Compound  Case  Theory  Remark  Ir 4f7/2 core-electron binding energy (CEBE) from E_F on a scale anchored to one measured line [eV]  Ir 4f7/2 binding energy shift relative to the substrate peak [eV]  Initial-state contribution to the substrate-referenced iridium 4f7/2 binding-energy shift [eV]  Final-state term of ΔE_B(Ir 4f7/2) relative to the substrate peak [eV]
adsorbate-free Ir(111)  surface Ir atom (bonded to 9 Ir, and to Cl of the adsorbate; level with the adsorbate-free surface's top heavy atom; one of 3 alike) beside reacted SiCl2 (split into ClSi (on Ir) and Cl (on Ir)), areal coverage of 0.98 per square nanometer  r²SCAN ΔSCF on r²SCAN+rVV10 geometries  its lab check passed, but had no case like this; other products may be lower  60.47  -0.33  -0.34  0.01